DFT results

Q: What does HSE06 give for a Mo interstitial (Moᵢ) in cubic boron arsenide (neutral charge state) (remark: from a small supercell, whose images affect the defect strongly)?
A: The diagonal element of the isotropic on-site force-constant matrix of Mo is 28.0 eV/Å².